First-principles data

According to r2SCAN+U, BiFeSc2O6 in R3 has a mean Bader basin volume V_Bader of Bi of 17.4 Å^3, a mean Bader basin volume V_Bader of Fe of 8.3 Å^3, a mean Bader basin volume V_Bader of Sc of 8.4 Å^3 and a mean Bader basin volume V_Bader of O of 13.4 Å^3.
At the r2SCAN level, TiVMoGa in F-43m shows a mean Bader basin volume V_Bader of Ti of 10.3 Å^3, a mean Bader basin volume V_Bader of V of 11.8 Å^3, a mean Bader basin volume V_Bader of Mo of 20.2 Å^3 and a mean Bader basin volume V_Bader of Ga of 17.1 Å^3.
At the r2SCAN level, Sc2Cu2Ge3 in Cmcm shows a mean Bader basin volume V_Bader of Sc of 11.7 Å^3, a mean Bader basin volume V_Bader of Cu of 13.7 Å^3 and a mean Bader basin volume V_Bader of Ge of 21.3 Å^3.
According to r2SCAN+rVV10, CuAuTe2 in I-42d has a mean Bader basin volume V_Bader of Cu of 16.2 Å^3, a mean Bader basin volume V_Bader of Au of 27.3 Å^3 and a mean Bader basin volume V_Bader of Te of 31.7 Å^3.
According to r2SCAN, Ag2AuAl in I4/mmm has a mean Bader basin volume V_Bader of Ag of 17.0 Å^3, a mean Bader basin volume V_Bader of Au of 22.8 Å^3 and a mean Bader basin volume V_Bader of Al of 9.8 Å^3.
According to r2SCAN, LiMg4V3O12 in I-42d has a mean Bader basin volume V_Bader of Li of 3.7 Å^3, a mean Bader basin volume V_Bader of Mg of 4.7 Å^3, a mean Bader basin volume V_Bader of V of 7.2 Å^3 and a mean Bader basin volume V_Bader of O of 14.8 Å^3.
At the r2SCAN level, Ce3ZnAlS7 in P63 shows a mean Bader basin volume V_Bader of Ce of 20.2 Å^3, a mean Bader basin volume V_Bader of Zn of 12.9 Å^3, a mean Bader basin volume V_Bader of Al of 5.0 Å^3 and a mean Bader basin volume V_Bader of S of 27.9 Å^3.
According to r2SCAN, CeY3N4 in Cmmm has a mean Bader basin volume V_Bader of Ce of 17.2 Å^3, a mean Bader basin volume V_Bader of Y of 13.3 Å^3 and a mean Bader basin volume V_Bader of N of 15.9 Å^3.
According to r2SCAN, WPd6Pt in Amm2 has a mean Bader basin volume V_Bader of W of 14.0 Å^3, a mean Bader basin volume V_Bader of Pd of 14.7 Å^3 and a mean Bader basin volume V_Bader of Pt of 17.1 Å^3.
At the r2SCAN level, BaRhSn3 in I4mm shows a mean Bader basin volume V_Bader of Ba of 26.9 Å^3, a mean Bader basin volume V_Bader of Rh of 24.2 Å^3 and a mean Bader basin volume V_Bader of Sn of 27.3 Å^3.
According to r2SCAN, Hf2Zr3Rh3 in Immm has a mean Bader basin volume V_Bader of Hf of 18.3 Å^3, a mean Bader basin volume V_Bader of Zr of 14.6 Å^3 and a mean Bader basin volume V_Bader of Rh of 22.9 Å^3.
At the r2SCAN level, HfNi5Ge in P4/mmm shows a mean Bader basin volume V_Bader of Hf of 12.0 Å^3, a mean Bader basin volume V_Bader of Ni of 12.8 Å^3 and a mean Bader basin volume V_Bader of Ge of 13.8 Å^3.
According to r2SCAN, orthorhombic perovskite CaOsO3 has a mean Bader basin volume V_Bader of Ca of 11.0 Å^3, a mean Bader basin volume V_Bader of Os of 11.8 Å^3 and a mean Bader basin volume V_Bader of O of 11.6 Å^3.
At the r2SCAN level, Hf2V3Ga4 in P21/c shows a mean Bader basin volume V_Bader of Hf of 15.5 Å^3, a mean Bader basin volume V_Bader of V of 12.4 Å^3 and a mean Bader basin volume V_Bader of Ga of 19.4 Å^3.
At the r2SCAN level, YMg3Pd2 in Immm shows a mean Bader basin volume V_Bader of Y of 16.7 Å^3, a mean Bader basin volume V_Bader of Mg of 8.7 Å^3 and a mean Bader basin volume V_Bader of Pd of 40.7 Å^3.
According to r2SCAN, Sr6RhAg2 in P21/c has a mean Bader basin volume V_Bader of Sr of 30.5 Å^3, a mean Bader basin volume V_Bader of Rh of 47.9 Å^3 and a mean Bader basin volume V_Bader of Ag of 57.6 Å^3.
According to r2SCAN+U, dibarium ferrite in P4/mmm has a mean Bader basin volume V_Bader of Ba of 22.0 Å^3, a mean Bader basin volume V_Bader of Fe of 9.3 Å^3 and a mean Bader basin volume V_Bader of O of 13.3 Å^3.
At the r2SCAN level, Fe5Ir in Cmmm shows a mean Bader basin volume V_Bader of Fe of 11.3 Å^3 and a mean Bader basin volume V_Bader of Ir of 18.1 Å^3.
According to r2SCAN, CdGa4As4Se in R3m has a mean Bader basin volume V_Bader of Cd of 21.9 Å^3, a mean Bader basin volume V_Bader of Ga of 16.8 Å^3, a mean Bader basin volume V_Bader of As of 29.5 Å^3 and a mean Bader basin volume V_Bader of Se of 30.9 Å^3.
At the r2SCAN level, Ag2ZrF7 in C2/c shows a mean Bader basin volume V_Bader of Ag of 16.3 Å^3, a mean Bader basin volume V_Bader of Zr of 9.1 Å^3 and a mean Bader basin volume V_Bader of F of 11.2 Å^3.
According to r2SCAN, Hf2MnZn in P4/mmm has a mean Bader basin volume V_Bader of Hf of 15.1 Å^3, a mean Bader basin volume V_Bader of Mn of 17.7 Å^3 and a mean Bader basin volume V_Bader of Zn of 19.0 Å^3.
At the r2SCAN level, YRuRhSi2 in I-4m2 shows a mean Bader basin volume V_Bader of Y of 14.7 Å^3, a mean Bader basin volume V_Bader of Ru of 19.5 Å^3, a mean Bader basin volume V_Bader of Rh of 19.3 Å^3 and a mean Bader basin volume V_Bader of Si of 14.2 Å^3.
According to r2SCAN+rVV10, SnAs4Te7 in P-3m1 has a mean Bader basin volume V_Bader of Sn of 24.1 Å^3, a mean Bader basin volume V_Bader of As of 20.9 Å^3 and a mean Bader basin volume V_Bader of Te of 33.7 Å^3.
According to r2SCAN, FeNi5Pd12 in Cmmm has a mean Bader basin volume V_Bader of Fe of 10.1 Å^3, a mean Bader basin volume V_Bader of Ni of 10.7 Å^3 and a mean Bader basin volume V_Bader of Pd of 15.3 Å^3.